## Ti4CoCu8Al3 (space group P4/mmm), biaxial ε∥ = -0.8%, (001) plane
DFT-r2SCAN results
remark: doubtful
magnetic moment per atom: 0.33 Bohr magnetons per atom

## ordered AlTe0.5Se0.25S0.25 (space group R3m)
r2SCAN+D3(BJ) results
directionally averaged hole effective mass (harmonic mean): 0.482 mₑ
Voigt–Reuss–Hill shear modulus: 17.85 GPa
polycrystalline Young's modulus (Hill): 44.28 GPa
elastic stiffness c11: 90.54 GPa
elastic stiffness c12: 23.62 GPa